Calculated properties

amorphous Si0.7Al0.3O1.13N0.48 on GaN / dielectric-dependent PBE0 (remark: a learned potential made the glass) / computed insulator bandgap Eg 6.600 eV
amorphous Si0.7Y0.3O1.13N0.48 on GaN / dielectric-dependent PBE0 (remark: a learned potential made the glass) / computed insulator bandgap Eg 6.253 eV
amorphous Zr0.6Ca0.4O1.6 on InGaP2 / dielectric-dependent PBE0 (remark: a learned potential made the glass; this method failed its lab check) / computed insulator bandgap Eg 5.796 eV
a-Ga₀.₆Al₀.₄O₁.₅/3C-SiC interface / dielectric-dependent PBE0 (remark: a learned potential made the glass; this method failed its lab check) / computed insulator bandgap Eg 5.384 eV
a-Si₀.₉Zn₀.₁O₁.₉/4H-SiC interface / dielectric-dependent PBE0 (remark: a learned potential made the glass) / computed insulator bandgap Eg 8.901 eV
amorphous HfO2 on monolayer MoS2 / dielectric-dependent PBE0 (remark: a learned potential made the glass; this method failed its lab check) / computed insulator bandgap Eg 6.232 eV
amorphous Si1O0.44N1.04 on InAlAs2 / dielectric-dependent PBE0 (remark: a learned potential made the glass; this method failed its lab check) / computed insulator bandgap Eg 5.788 eV
a-Ti₀.₈Hf₀.₂O₁.₂₂N₀.₅₂/silicon interface / dielectric-dependent PBE0 (remark: a learned potential made the glass; this method failed its lab check) / computed insulator bandgap Eg 3.382 eV
amorphous LaNbO4 on Si / dielectric-dependent PBE0 (remark: a learned potential made the glass; this method failed its lab check) / computed insulator bandgap Eg 5.364 eV
a-HfO₂/1L-WS₂ interface / dielectric-dependent PBE0 (remark: a learned potential made the glass; this method failed its lab check) / computed insulator bandgap Eg 6.232 eV
a-YO₀.₉₁N₀.₃₉/1L-MoS₂ interface / dielectric-dependent PBE0 (remark: a learned potential made the glass; this method failed its lab check) / computed insulator bandgap Eg 3.440 eV
a-Hf₀.₈Mg₀.₂O₁.₈/silicon interface / dielectric-dependent PBE0 (remark: a learned potential made the glass; this method failed its lab check) / computed insulator bandgap Eg 6.188 eV
a-Y₀.₈Si₀.₂O₁.₆/gallium nitride interface / dielectric-dependent PBE0 (remark: a learned potential made the glass) / computed insulator bandgap Eg 6.271 eV
a-AlN/4H-SiC interface / dielectric-dependent PBE0 (remark: a learned potential made the glass) / computed insulator bandgap Eg 3.639 eV
a-Sc₂Ti₂O₇/1L-MoS₂ interface / dielectric-dependent PBE0 (remark: a learned potential made the glass; this method failed its lab check) / computed insulator bandgap Eg 5.085 eV
a-Y₀.₆Hf₀.₄O₁.₇/gallium nitride interface / dielectric-dependent PBE0 (remark: a learned potential made the glass) / computed insulator bandgap Eg 5.995 eV
a-AlO₀.₆N₀.₆/silicon interface / dielectric-dependent PBE0 (remark: a learned potential made the glass; this method failed its lab check) / computed insulator bandgap Eg 4.698 eV
a-Mg₀.₆Ga₀.₄O₁.₂/gallium nitride interface / dielectric-dependent PBE0 (remark: a learned potential made the glass) / computed insulator bandgap Eg 5.315 eV
a-Dy₀.₈Zr₀.₂O₁.₆/4H-SiC interface / dielectric-dependent PBE0 (remark: a learned potential made the glass; 4f levels left out) / computed insulator bandgap Eg 5.864 eV
amorphous B0.9Y0.1O1.5 on InSb / dielectric-dependent PBE0 (remark: a learned potential made the glass; this method failed its lab check) / computed insulator bandgap Eg 9.209 eV
a-Ti₀.₇Hf₀.₃O₂/silicon interface / dielectric-dependent PBE0 (remark: a learned potential made the glass; this method failed its lab check) / computed insulator bandgap Eg 4.917 eV
a-Ti₀.₉Zr₀.₁O₂/4H-SiC interface / dielectric-dependent PBE0 (remark: a learned potential made the glass) / computed insulator bandgap Eg 4.836 eV
amorphous Sr0.8Y0.2O1.1 on GaN / dielectric-dependent PBE0 (remark: a learned potential made the glass) / computed insulator bandgap Eg 4.450 eV
a-BeZrO₃/gallium nitride interface / dielectric-dependent PBE0 (remark: a learned potential made the glass) / computed insulator bandgap Eg 6.055 eV
a-Hf₀.₇Nb₀.₃O₂.₁₅/gallium nitride interface / dielectric-dependent PBE0 (remark: a learned potential made the glass) / computed insulator bandgap Eg 5.575 eV
a-Ca₀.₇Si₀.₃O₁.₃/Ga₂AsP interface / dielectric-dependent PBE0 (remark: a learned potential made the glass; this method failed its lab check) / computed insulator bandgap Eg 6.338 eV
amorphous Sr0.7Ta0.3O1.45 on 4H-SiC / dielectric-dependent PBE0 (remark: a learned potential made the glass) / computed insulator bandgap Eg 5.495 eV
a-Si₀.₆Al₀.₄O₁.₈/silicon interface / dielectric-dependent PBE0 (remark: a learned potential made the glass; this method failed its lab check) / computed insulator bandgap Eg 8.709 eV
a-P₀.₇Sn₀.₃O₂.₃₅/indium phosphide interface / dielectric-dependent PBE0 (remark: a learned potential made the glass; this method failed its lab check) / computed insulator bandgap Eg 6.652 eV
a-Nb₀.₅Y₀.₅O₁.₇₁N₀.₁₉/AlGaAs₂ interface / dielectric-dependent PBE0 (remark: a learned potential made the glass; this method failed its lab check) / computed insulator bandgap Eg 4.601 eV
a-Ba₀.₇Ti₀.₃O₁.₃/4H-SiC interface / dielectric-dependent PBE0 (remark: a learned potential made the glass) / computed insulator bandgap Eg 5.177 eV
a-Zr₀.₉Si₀.₁O₁.₇₁N₀.₁₉/1L-WS₂ interface / dielectric-dependent PBE0 (remark: a learned potential made the glass; this method failed its lab check) / computed insulator bandgap Eg 5.148 eV